At the r2SCAN+U level, FeAlF5 (space group Immm) shows a D_calc of 3.57 g/cm3 and a formation energy ΔEcp relative to the most competing phases of 15 meV per atom. At the DFT-PBE level, Sr3Al2Bi4 (space group C2/c) shows a D_calc of 6.00 g/cm3, a formation energy ΔEcp relative to the most competing phases of 34 meV per atom and a cohesive energy Ec of 2.97 eV atom⁻¹.